Computed values

With r²SCAN+SOC, we obtain for the point defect Pd_{La}⁰ in trigonal La2Pd6B in P-3m1 (27-atom supercell, elemental reference states) (remark: doubtful: it includes the strain energy of another functional's geometry) an E_form of 2.82 eV.
With r²SCAN+SOC, we obtain for the point defect v_{Ag}⁰ in tetragonal Au5Ag4 in I4/mmm (27-site supercell, μ_Au at the Au-rich limit) an E_form of 0.52 eV.
With DFT (PBEsol), we obtain for the point defect v_{Zn}⁰ (site 3 of 4) in monoclinic ordered Cd0.5Zn0.5O in Cm (32-atom supercell, elemental reference states) an E_form of 5.22 eV.
With PET-OMAD-S (machine-learned potential), we obtain for the point defect v_{Cd}⁰ in tetragonal ordered CdS0.5Se0.5 in I41/amd (32-atom supercell, elemental reference states) an E_form of 2.12 eV.
With GAM, we obtain for a neutral Ag interstitial in Ag5F3Br2 in C2/m (30-atom cell, from the pure elements) (remark: doubtful: it includes the strain energy of another functional's geometry) an E_form of 2.06 eV.
With DFT (r2SCAN), we obtain for the point defect v_{Ni}⁰ in orthorhombic Pt2NiCu5 in Pbam (32-atom supercell, elemental reference states) an E_form of 0.95 eV.
With PET-MAD-S 1.6 (machine-learned potential), we obtain for a neutral C interstitial in Mg3Pt12Ge in P4/mmm (32-atom cell, from the pure elements) an E_form of 1.69 eV.
With r²SCAN+rVV10, we obtain for a neutral Ca-on-Ba antisite (site 1 of 2) in Ba3CaFe2O9 in P-3m1 (30-atom cell, from the pure elements) an E_form of 0.63 eV.
With DFT (PBEsol), we obtain for the point defect Si_{Mg}⁰ (site 2 of 2) in tetragonal Mg2YSi2 in P4/mmm (30-atom supercell, elemental reference states) an E_form of 0.87 eV.
With hybrid DFT (HSE06), we obtain for the point defect Li_{i}⁰ in monoclinic ordered Sn0.4Ge0.6 in C2/m (30-site supercell, μ_Ge at the Ge-rich limit) (remark: doubtful: it includes the strain energy of another functional's geometry) an E_form of 0.20 eV.
Calculations on a neutral vanadium self-interstitial in trigonal Ba3Hf2VO9 in P-3m1 (30-atom supercell, elemental reference states) with DFT (r2SCAN) (remark: doubtful) yield an E_form of 3.41 eV.
Calculations on the point defect Sr_{i}⁰ in tetragonal Sr2MgAu3Al4 in P-4m2 (30-atom supercell, elemental reference states) with SevenNet-0 (machine-learned potential) yield an E_form of 2.43 eV.
Calculations on a neutral La vacancy in LaGaSe2 in Pmc21 (32-atom cell, from the pure elements) with PET-OMAD-S (machine-learned potential) yield an E_form of 5.10 eV.
Calculations on a neutral Nb vacancy in Nb3W5 in Im-3m (32-atom cell, Nb-rich) with PET-OMAD-S (machine-learned potential) yield an E_form of 4.56 eV.
With DFT (r2SCAN), we obtain for the point defect v_{Zn}⁰ in cubic Pd2ZnIn in Fm-3m (32-atom supercell, elemental reference states) an E_form of 1.26 eV.
With DFT (r2SCAN), we obtain for the point defect Cu_{Zn}⁰ (13-fold site) in rhombohedral Au2CuZn4 in R-3m (28-atom supercell, elemental reference states) an E_form of 0.31 eV.
With DFT (LDA), we obtain for a neutral Pd vacancy in BaIr2PdGa4 in R-3m (32-atom cell, from the pure elements) (remark: doubtful: it includes the strain energy of another functional's geometry) an E_form of 1.30 eV.
With hybrid DFT (HSE06), we obtain for the point defect v_{Sc}⁰ (site 1 of 2) in rhombohedral ordered Sc0.5Al0.5N in R3m (32-atom supercell, elemental reference states) (remark: doubtful: it includes the strain energy of another functional's geometry) an E_form of 9.50 eV.
Calculations on the point defect Hf_{i}⁰ in orthorhombic La4HfZrO10 in Amm2 (48-atom supercell, elemental reference states) with DFT (PBEsol) yield an E_form of 1.85 eV.
Calculations on the point defect v_{Nb}⁰ (site 2 of 2) in trigonal Nb2WSe2Te4 in P3m1 (36-atom supercell, elemental reference states) with PET-OMAD-S (machine-learned potential) (remark: doubtful: it includes the strain energy of another functional's geometry) yield an E_form of 2.71 eV.
Calculations on the point defect v_{Bi}⁰ in orthorhombic Ga2BiSbO8 in Cmmm (48-atom supercell, elemental reference states) with SevenNet-l3i5+D3(BJ) (machine-learned potential) yield an E_form of 10.20 eV.
Calculations on the point defect v_{F}⁰ (site 1 of 3) in a sheet of MgSb2F8 (33-atom supercell, elemental reference states) with SevenNet-0 (machine-learned potential) yield an E_form of 3.62 eV.
With DFT (r2SCAN), we obtain for the point defect v_{Ga}⁰ (site 6 of 8) in a sheet of Ga4Te2SeS (32-atom supercell, elemental reference states) an E_form of 2.24 eV.
Calculations on a neutral Ga interstitial in GaAl5N4P2 in P3m1 (36-atom cell, from the pure elements) with r²SCAN+rVV10 yield an E_form of 4.12 eV.
Calculations on the point defect v_{Se}⁰ (site 7 of 7) in trigonal Hf3Ta2S3Se7 in P3m1 (45-atom supercell, elemental reference states) with rVV10 yield an E_form of 3.36 eV.
With revTPSS, we obtain for the point defect v_{Sr}⁰ in cubic Sr2RuAlO6 in Fm-3m (40-atom supercell, elemental reference states) (remark: not the ground state; doubtful: it includes the strain energy of another functional's geometry) an E_form of 7.49 eV.
Calculations on the point defect v_{Sb}⁰ in monoclinic Au3In2Sb in C2/m (36-atom supercell, elemental reference states) with hybrid DFT (HSE06) (remark: doubtful: it includes the strain energy of another functional's geometry) yield an E_form of 0.83 eV.
With DFT (PBEsol), we obtain for a neutral S vacancy (site 2 of 2) in Y8CSe3S4 in R-3m (32-atom cell, from the pure elements) an E_form of 4.51 eV.
With SevenNet-0+D3(BJ) (machine-learned potential), we obtain for a neutral Br vacancy in Li2HgBr4 in P-42m (28-atom cell, from the pure elements) an E_form of 1.97 eV.
With PET-MAD-S 1.6 (machine-learned potential), we obtain for a neutral Y vacancy (site 1 of 3) in Y5Hf3N8 in R-3m (32-atom cell, from the pure elements) an E_form of 4.07 eV.
With DFT (LDA), we obtain for a neutral S-on-Se antisite in Sn5S8Se2 in P-3m1 (45-atom cell, from the pure elements) (remark: doubtful: it includes the strain energy of another functional's geometry) an E_form of -0.32 eV.
Calculations on the point defect Ar_{i}⁰ in monoclinic TaSe4 in C2/c (30-site supercell, μ_Se at the Se-rich limit) with DFT (PBEsol) yield an E_form of 1.98 eV.